Computed values

Within r²SCAN, an O atom (bonded to 2 Ga and 1 Zn; 3.16 Å from the defect) at interstitial H (charge -1; as H on metal; nearest metals Zn at 1.6 Å, Ga at 1.8 Å, Zn at 2.4 Å, Ga at 3.0 Å and Zn at 3.1 Å) in a-Ga-Zn-O (cation ratio Ga:Zn = 1:1) (remark: such values missed their lab check; a learned potential made the glass; usually not the lowest form at this charge) is found to have a ¹⁷O NMR quadrupolar coupling parameter C_Q of 4.93 MHz and an asymmetry parameter of the nuclear quadrupole interaction of 0.48.
Within r2SCAN ΔSCF, a Ga atom (with a share of the trapped electrons; neighbours O at 1.86, 1.88 and 1.89 Å; nearest metal Zn at 2.45 Å; 1.65 Å from the defect) at an O vacancy (charge 0; the missing O was bonded to 2 In, 1 Ga and 1 Zn; nearest metals Zn at 1.6 Å, Ga at 1.7 Å, In at 2.4 Å, In at 2.6 Å and In at 3.5 Å) in amorphous 2:3:1 indium-gallium-zinc oxide (remark: not checked against measurements; a learned potential made the glass) is found to have an EB(Ga 2p) − ⟨EB(Ga 2p, defect-free film)⟩ of -0.63 eV.
CdTe [F-43m, no. 216] (one-dimensional strain normal to (100), laterally clamped) was studied in HSE06 on r2SCAN geometries (remark: past the first instability in r2SCAN; on a coarse k-mesh that may miss the band edges), where its band gap at the r2SCAN maximum stress equals 0.00 eV.
interstitial O near the interface of amorphous HfO2 on amorphous InGa3Zn2O8 (0.1 Å into the amorphous HfO2 from interface 2, bonded to 1 In + 2 O at charge +2, bonded to 2 Ga + 1 In + 1 Zn at charge -2) was studied in HSE (remark: one site in one model; shallow levels aren't counted; the defect moves or rebonds away from this site; its depth differs with its charge), where its stable defect charge at EF − EV = 0, with EV that of a-InGa3Zn2O8 equals 2 e and its equilibrium defect charge in the n-type limit, EF = EC of amorphous InGa3Zn2O8 equals -2 e.
Within HSE, the molecular N2 interstitial defect in amorphous GaZnO (Ga/Zn = 1/5) (remark: a learned potential made the glass; not checked against measurements; a lower hop is often missed; one hop doesn't show how mobile it is) is found to have a σ(min. single-hop Ea) over void-adjacent sites (N2 migration, q = 0) of 0.54 eV.
Within HISS, interstitial H near the interface of Si3N4 on Si(111) (1.3 Å into the amorphous Si3N4 from interface 2, bonded to 1 N at charge +1, bonded to 1 N at charge -1, Fermi level at the VBM of Si, against H2 molecules) (remark: one site in one model; its rebonding leaves an atom further out short of a bond; the H stays a proton, with its electrons on the stack's own atoms; not checked against measurements) is found to have a formation energy (q = 0) of 0.61 eV.
An ordered monolayer of the sulfonic acid C8H18O3S (R-SO3H → RSO3* + ½ H2, R = octyl) on unfunctionalized RuAl(110) was studied in r2SCAN+rVV10 on rev-vdW-DF2 geometries (remark: this kind of calculation missed its lab check; r2SCAN+rVV10's magnetism here may be an artefact), where its most favorable packing density by energy per molecule (3.19 or 3.99) equals 3.99 molecules/nm².
β-Si3N4(10-10) after adsorption of 4.5 hydrogen atoms per nm² on the clean surface (lateral cell area of 1.32 nm²) was studied in rev-vdW-DF2//r2SCAN+rVV10 (remark: a rebuilt layer, which a real surface needn't reach), where its vacuum-level shift ΔE_vac from the unmodified surface, with the slab-interior potential as reference equals -0.88 eV.
Within r2SCAN molecular dynamics, one impact of a neutral 25 eV Kr atom on amorphous SiO2 with a free OH surface concentration of 1.4 × 10¹⁴ cm⁻² (incident along the normal, aimed at a point 0.1 Å from the highest Si atom, on a line that passes 1.28 Å from O at the top and 1.96 Å from H 0.1 Å above the top, slab at 0 K, depths below the host's highest atom, negative above it) (remark: the total energy wasn't well conserved; one trajectory, not a mean; a learned potential made the glass) is found to have a projectile's kinetic energy 121.3 fs into the simulation of 0.34 eV, a projectile's kinetic energy 161.8 fs into the simulation of 0.36 eV, a projectile's kinetic energy 203.2 fs into the simulation of 0.42 eV, a projectile's kinetic energy 284 fs into the simulation of 0.51 eV and a projectile's kinetic energy 324.5 fs into the simulation of 0.53 eV.
Within RPBE//rev-vdW-DF2, the reaction RhCl(CO)2* → RhCl(CO)* + CO* on Si-terminated MnP-type RhSi(011) (axes b < a < c) precovered with 20.2 Rh per nm² (simulation cell of 1.58 nm² in the surface plane) (remark: the surface itself rearranges; the clean surface's value is doubtful) is found to have a difference in gas-referenced transition-state energy between the covered and clean surfaces (covered − clean) of -1.17 eV.
Within GGA-PBEsol, the manganese impurity atom on the (111) facet of Ir [Fm-3m, no. 225] ((332) vicinal, no reconstruction, step B (close-packed, triangular microfacet), 12.5 Å terraces, Mn_ad on the terrace (fcc hollow), 1 Mn/8.1 Å of step) is found to have a magnetic moment on the Mn atom of 3.8 Bohr magnetons.
Within r2SCAN+rVV10, a substrate-free ZrO2 film with a thickness of 8 cation layers, cut parallel to the (101) plane of the polar Pca21 crystal (polar c axis, 1 NH substituting for O per face in a 37 Å² surface cell) (remark: not checked against measurements; includes the effect of the field from its faces' net charge; it may have no barrier to the lower form; only metastable) is found to have an E_rel with respect to the lowest minimum located for this film of 42 meV per cation.
Within HSE06 on r2SCAN+rVV10 geometries, tetragonal (P42/nmc) ZrO2 with Ge on 3.12% of the cation sites and Ti on 3.12% of the cation sites (stress-free, one quasi-random Zr30GeTiO64 cell) (remark: the same calculation in r2SCAN+rVV10 missed its lab check) is found to have a total energy difference with respect to the polar Pca2_1 polymorph of 1.3 meV per formula unit.
CH3OH* → CH3O* + H* on Mo(321) precovered with 6.3 I/nm² (simulation cell of 1.11 nm² in the surface plane) was studied in optB88-vdW//rev-vdW-DF2 (remark: not checked against measurements), where its ΔEr (each adsorbed species calculated separately) equals -1.20 eV.
Vacancy-mediated migration of Sb in NiAl [Pm-3m, no. 221] (Al-site substitutional–vacancy pair, vacancy also on the Al site) was studied in RPBE on r2SCAN geometries (remark: the same calculation in r2SCAN missed its lab check; an upper bound), where its extrinsic diffusion activation energy (fixed vacancy concentration) equals 1.37 eV.
Within r2SCAN+rVV10, polar orthorhombic (Pca21) Hf0.25Zr0.75O2 with Ti on 3.12% of the cation sites (stress-free, one quasi-random Zr24Hf7TiO64 cell, uniform polarization reversal with oxygen crossing the cation planes, through Pbcm) is found to have a mean anion displacement relative to the cations of 0.699 Å and a mean effective charge of an anion over its switching displacement of -2.03 e.